an In vacancy near the interface of Al2O3 on In-terminated InP(001), 3.5 Å into the InP from interface 1, the upper cation-terminated (001) face of InP against Al2O3, at a site bonded to 4 P by HSE06 (remark: one site in one model; one charge is only metastable; the defect moves or rebonds away from this site; includes a wider rearrangement of the stack; this method missed its lab check) → vertical CTL from q = 0 to q = -1 with respect to the InP VBM 1.81 eV, Franck-Condon relaxation energy in charge state -1 after the vertical transition from 0 0.36 eV, vertical CTL from q = -1 to q = 0 with respect to the InP VBM 1.07 eV, Franck-Condon relaxation energy in charge state 0 after the vertical transition from -1 0.39 eV, configuration coordinate displacement ΔQ for the 0/-1 transition 5.7 amu^½ Å